PBEsol+D3(BJ) run on trigonal rubidium potassium sodium antimonide (RbKNaSb) [P-3m1], point defect As_{Sb}, 1 out of 8 (remark: doubtful: it includes the strain energy of another functional's geometry) finished: ΔE_sub = 0.28 eV
HSE06 hybrid DFT run on orthorhombic Ga6PAs4Sb [Pmm2], point defect Si_{As} (site 3 of 4), 1 out of 8 (remark: doubtful: it includes the strain energy of another functional's geometry) finished: ΔE_sub = 1.88 eV
TM run on C15 NbCo2, point defect Sb_{Nb}, 1 out of 8 (remark: doubtful: it includes the strain energy of another functional's geometry) finished: ΔE_sub = 0.13 eV
r2SCAN meta-GGA run on hexagonal indium aluminum carbide (InAl2C) [P6_3/mmc], point defect Ga_{In}, 1 out of 8 finished: ΔE_sub = -0.07 eV
HSE06 hybrid DFT run on wolframite-type scandium tantalate, point defect Cu_{Sc}, 1 out of 4 finished: ΔE_sub = 9.68 eV
PET-OMat-S (machine-learned potential) run on Heusler TiCo2Al, point defect Re_{Al}, 1 out of 8 finished: ΔE_sub = 2.41 eV
HSE06 hybrid DFT run on cubic iridium gold telluride (Ir2AuTe4) [Fd-3m], point defect P_{Te}, 1 out of 32 finished: ΔE_sub = 0.63 eV
SevenNet-0 (machine-learned potential) run on LaIr4B4 [P42/n], Al substituting for B, 1 in 16 finished: ΔE_sub = -0.60 eV
mBEEF run on MgCd7S4Se4 [P1], Zn substituting for Cd (site 2 of 7), 1 in 14 (remark: doubtful: it includes the strain energy of another functional's geometry) finished: ΔE_sub = -0.04 eV
r2SCAN meta-GGA run on rhombohedral Sr4N2BrI [R-3m], point defect O_{N}, 1 out of 8 finished: ΔE_sub = -2.69 eV
r2SCAN meta-GGA run on hexagonal scandium silicide (Sc5Si3) [P6_3/mcm], point defect W_{Sc} (15-fold site), 1 out of 30 finished: ΔE_sub = 1.93 eV
SevenNet-l3i5 (machine-learned potential) run on orthorhombic titanium monoboride [Pnma], point defect O_{B}, 1 out of 16 finished: ΔE_sub = -1.85 eV
rVV10 run on HfSn3S2Se6 [Pm], I substituting for S (next to 1 Hf and 2 Sn), 1 in 4 finished: ΔE_sub = -0.32 eV
GGA-PBEsol run on monoclinic HgSbTeI [Cm], point defect Al_{Hg}, 1 out of 6 (remark: doubtful: it relaxed to a cell whose proportions differ from the given one's by over 8%) finished: ΔE_sub = 0.31 eV
r²SCAN+rVV10 run on stibnite (antimony trisulfide), point defect W_{Sb} (5-fold site), 1 out of 16 finished: ΔE_sub = 1.12 eV
GGA-PBEsol run on rhombohedral intermetallic MnFe4 [R-3m], point defect Cr_{Mn}, 1 out of 7 (remark: doubtful) finished: ΔE_sub = -0.18 eV
SevenNet-l3i5 (machine-learned potential) run on tetragonal intermetallic MgAu14Cu [P4/mmm], point defect Zn_{Au} (site 4 of 5), 1 out of 28 finished: ΔE_sub = -0.43 eV
PET-OMat-S (machine-learned potential) run on Ti4Zn [I4/mmm], Ta substituting for Ti (next to 12 Ti), 1 in 20 finished: ΔE_sub = 0.21 eV
BEEF-vdW run on BaNb7O9 [P4/mmm], Ga substituting for Nb (site 3 of 3), 1 in 14 (remark: doubtful: it includes the strain energy of another functional's geometry) finished: ΔE_sub = 2.08 eV
GGA-PBEsol run on orthorhombic intermetallic RuPdGaAl [Pmmm], point defect Cd_{Ga}, 1 out of 8 finished: ΔE_sub = 1.06 eV
GGA-PBEsol run on trigonal intermetallic Nb3V8Al [P3m1], point defect Ti_{V} (site 2 of 4), 1 out of 24 finished: ΔE_sub = 0.28 eV
WC run on Sr2LuBiO6 [P21/c], Hf substituting for Lu, 1 in 4 (remark: doubtful: it includes the strain energy of another functional's geometry) finished: ΔE_sub = -1.26 eV
r²SCAN+D3(BJ) run on CaZn11 [I41/amd], Hg substituting for Zn (site 3 of 3), 1 in 22 (remark: doubtful: it includes the strain energy of another functional's geometry) finished: ΔE_sub = 0.44 eV
DFT-LDA run on rhombohedral lithium barium cadmium germanide (Li2BaCd2Ge2) [R-3m], point defect Pb_{Ge}, 1 out of 8 (remark: doubtful: it includes the strain energy of another functional's geometry) finished: ΔE_sub = 0.43 eV